Computed values

NbV3Ru2 intermetallic (Cmmm, No. 65) was studied in DFT (r2SCAN), where its interband imaginary permittivity ε″ at 0.5 eV equals 85, its interband imaginary permittivity ε″ at 0.75 eV equals 89, its interband imaginary permittivity ε″ at 1 eV equals 72, its interband imaginary permittivity ε″ at 1.25 eV equals 50, its interband imaginary permittivity ε″ at 1.5 eV equals 43 and its interband imaginary permittivity ε″ at 2 eV equals 38.

Within DFT (r2SCAN), CeCd3 (Fm-3m) is found to have an interband imaginary permittivity ε″ at 3 eV of 16 and an interband imaginary permittivity ε″ at 5 eV of 5.6.

Within DFT (r2SCAN), Pd9Sn2Te (P4/mmm) is found to have an interband imaginary permittivity ε″ at 0.5 eV of 47, an interband imaginary permittivity ε″ at 0.75 eV of 30, an interband imaginary permittivity ε″ at 1 eV of 41, an interband imaginary permittivity ε″ at 1.25 eV of 45, an interband imaginary permittivity ε″ at 1.5 eV of 44 and an interband imaginary permittivity ε″ at 2 eV of 30.

zirconium copper sulfide (Zr4Cu2S) (C2/m, No. 12) was studied in DFT (r2SCAN), where its interband imaginary permittivity ε″ at 3 eV equals 11 and its interband imaginary permittivity ε″ at 5 eV equals 7.5.

yttrium nickel germanide (YNi4Ge) (Cmmm, No. 65) was studied in DFT (r2SCAN), where its interband imaginary permittivity ε″ at 0.5 eV equals 100, its interband imaginary permittivity ε″ at 0.75 eV equals 62, its interband imaginary permittivity ε″ at 1 eV equals 43, its interband imaginary permittivity ε″ at 1.25 eV equals 31, its interband imaginary permittivity ε″ at 1.5 eV equals 22 and its interband imaginary permittivity ε″ at 2 eV equals 17.

PrCo2As2 (I4/mmm) was studied in DFT (r2SCAN), where its interband imaginary permittivity ε″ at 0.5 eV equals 32, its interband imaginary permittivity ε″ at 0.75 eV equals 31, its interband imaginary permittivity ε″ at 1 eV equals 25, its interband imaginary permittivity ε″ at 1.25 eV equals 21, its interband imaginary permittivity ε″ at 1.5 eV equals 16 and its interband imaginary permittivity ε″ at 2 eV equals 14.

strontium copper germanide (SrCuGe) (I4_1md, No. 109) was studied in DFT (r2SCAN), where its interband imaginary permittivity ε″ at 3 eV equals 3.9 and its interband imaginary permittivity ε″ at 5 eV equals 6.8.

Cu4AuAl intermetallic (C2/m, No. 12) was studied in DFT (r2SCAN), where its interband imaginary permittivity ε″ at 3 eV equals 9.1 and its interband imaginary permittivity ε″ at 5 eV equals 5.1.

RuZn2Ga intermetallic (P2_1/m, No. 11) was studied in DFT (r2SCAN), where its interband imaginary permittivity ε″ at 0.5 eV equals 28, its interband imaginary permittivity ε″ at 0.75 eV equals 17, its interband imaginary permittivity ε″ at 1 eV equals 15, its interband imaginary permittivity ε″ at 1.25 eV equals 17, its interband imaginary permittivity ε″ at 1.5 eV equals 19 and its interband imaginary permittivity ε″ at 2 eV equals 20.

TiTaMo4 intermetallic (Cmmm, No. 65) was studied in DFT (r2SCAN), where its interband imaginary permittivity ε″ at 3 eV equals 22 and its interband imaginary permittivity ε″ at 5 eV equals 19.

ZrCo2SiB (I4mm, No. 107) was studied in DFT (r2SCAN), where its interband imaginary permittivity ε″ at 0.5 eV equals 53, its interband imaginary permittivity ε″ at 0.75 eV equals 30, its interband imaginary permittivity ε″ at 1 eV equals 25, its interband imaginary permittivity ε″ at 1.25 eV equals 28, its interband imaginary permittivity ε″ at 1.5 eV equals 25 and its interband imaginary permittivity ε″ at 2 eV equals 17.

Ca2Ni2Al3 (C2/m) was studied in DFT (r2SCAN), where its interband imaginary permittivity ε″ at 3 eV equals 10 and its interband imaginary permittivity ε″ at 5 eV equals 5.6.

Ta5VRh2 intermetallic (P-4m2, No. 115) was studied in DFT (r2SCAN), where its interband imaginary permittivity ε″ at 3 eV equals 16 and its interband imaginary permittivity ε″ at 5 eV equals 11.

LaNiCuGaSn (P4/nmm, No. 129) was studied in DFT (r2SCAN), where its interband imaginary permittivity ε″ at 0.5 eV equals 64, its interband imaginary permittivity ε″ at 0.75 eV equals 33, its interband imaginary permittivity ε″ at 1 eV equals 29, its interband imaginary permittivity ε″ at 1.25 eV equals 24, its interband imaginary permittivity ε″ at 1.5 eV equals 18 and its interband imaginary permittivity ε″ at 2 eV equals 12.

Within DFT (r2SCAN), CaIr2Sb2 (P4/nmm) is found to have an interband imaginary permittivity ε″ at 3 eV of 7.6 and an interband imaginary permittivity ε″ at 5 eV of 8.0.

Within r2SCAN+rVV10, SbSe (Imm2, No. 44) is found to have an interband imaginary permittivity ε″ at 0.5 eV of 21, an interband imaginary permittivity ε″ at 0.75 eV of 23, an interband imaginary permittivity ε″ at 1 eV of 21, an interband imaginary permittivity ε″ at 1.25 eV of 18, an interband imaginary permittivity ε″ at 1.5 eV of 16 and an interband imaginary permittivity ε″ at 2 eV of 13.

Within DFT (r2SCAN), Ti3IrN (Cmcm) is found to have an interband imaginary permittivity ε″ at 3 eV of 18 and an interband imaginary permittivity ε″ at 5 eV of 10.

Within DFT (r2SCAN), lanthanum zinc aluminum germanide (La2Zn4Al3Ge) (P-4m2, No. 115) is found to have an interband imaginary permittivity ε″ at 0.5 eV of 99, an interband imaginary permittivity ε″ at 0.75 eV of 52, an interband imaginary permittivity ε″ at 1 eV of 31, an interband imaginary permittivity ε″ at 1.25 eV of 29, an interband imaginary permittivity ε″ at 1.5 eV of 28 and an interband imaginary permittivity ε″ at 2 eV of 28.

Within DFT (r2SCAN), Mn6RhPt intermetallic (P4/mmm, No. 123) is found to have an interband imaginary permittivity ε″ at 0.5 eV of 16, an interband imaginary permittivity ε″ at 0.75 eV of 19, an interband imaginary permittivity ε″ at 1 eV of 25, an interband imaginary permittivity ε″ at 1.25 eV of 30, an interband imaginary permittivity ε″ at 1.5 eV of 38 and an interband imaginary permittivity ε″ at 2 eV of 29.

VMn2Zn intermetallic (P4/mmm, No. 123) was studied in DFT (r2SCAN), where its interband imaginary permittivity ε″ at 0.5 eV equals 27, its interband imaginary permittivity ε″ at 0.75 eV equals 24, its interband imaginary permittivity ε″ at 1 eV equals 20, its interband imaginary permittivity ε″ at 1.25 eV equals 17, its interband imaginary permittivity ε″ at 1.5 eV equals 19 and its interband imaginary permittivity ε″ at 2 eV equals 19.

Within DFT (r2SCAN), BaYPt2 intermetallic (P4/mmm, No. 123) is found to have an interband imaginary permittivity ε″ at 0.5 eV of 14, an interband imaginary permittivity ε″ at 0.75 eV of 11, an interband imaginary permittivity ε″ at 1 eV of 6.8, an interband imaginary permittivity ε″ at 1.25 eV of 7.2, an interband imaginary permittivity ε″ at 1.5 eV of 16 and an interband imaginary permittivity ε″ at 2 eV of 18.

Within DFT (r2SCAN), Mg3TiIr4 (P4/mmm) is found to have an interband imaginary permittivity ε″ at 0.5 eV of 38, an interband imaginary permittivity ε″ at 0.75 eV of 22, an interband imaginary permittivity ε″ at 1 eV of 17, an interband imaginary permittivity ε″ at 1.25 eV of 10, an interband imaginary permittivity ε″ at 1.5 eV of 9.8 and an interband imaginary permittivity ε″ at 2 eV of 24.

Within DFT (r2SCAN), MgAg6Al5 intermetallic (Cmmm, No. 65) is found to have an interband imaginary permittivity ε″ at 0.5 eV of 89, an interband imaginary permittivity ε″ at 0.75 eV of 76, an interband imaginary permittivity ε″ at 1 eV of 52, an interband imaginary permittivity ε″ at 1.25 eV of 32, an interband imaginary permittivity ε″ at 1.5 eV of 25 and an interband imaginary permittivity ε″ at 2 eV of 16.

ordered Mg0.5Zn2.5Pd (Pbam, No. 55) was studied in DFT (r2SCAN), where its interband imaginary permittivity ε″ at 0.5 eV equals 74, its interband imaginary permittivity ε″ at 0.75 eV equals 34, its interband imaginary permittivity ε″ at 1 eV equals 14, its interband imaginary permittivity ε″ at 1.25 eV equals 6.3, its interband imaginary permittivity ε″ at 1.5 eV equals 4.8 and its interband imaginary permittivity ε″ at 2 eV equals 9.3.